Simulation summary

* (401) monoclinic Hf-Zr compound HfZr2 surface (space group C2/m): DFT-r2SCAN surface energy 1.81 J/m²
* MoN2 (space group P-6m2), (10-13) surface: r2SCAN+rVV10 (remark: may be polar) surface energy 2.76 J/m²
* trigonal barium lanthanum gold germanide (BaLaAu2Ge2) (space group P-3m1), (10-11) slab: DFT-PBE surface energy 0.83 J/m²
* (1-10) triclinic nickel diselenide surface (space group P-1), spin-restricted: r2SCAN+rVV10 surface energy 0.55 J/m²
* tetragonal potassium iridium antimonide (KIr2Sb2) (space group I4/mmm), (001) slab, alternative slab cut: DFT-r2SCAN surface energy 0.40 J/m²
* (110) tetragonal LiGaSi2N4 surface (space group I-42m): DFT-r2SCAN surface energy 2.02 J/m²
* (331) cubic Ti-Co-Cu-Sn compound TiCoCuSn surface (space group F-43m): DFT-r2SCAN (remark: may be polar) surface energy 1.67 J/m²
* hexagonal holmium rhodium silicide (Ho2RhSi3) (space group P6_3/mmc), (10-11) slab, alternative slab cut: DFT-r2SCAN (remark: perhaps lowered by a distortion) surface energy 1.39 J/m²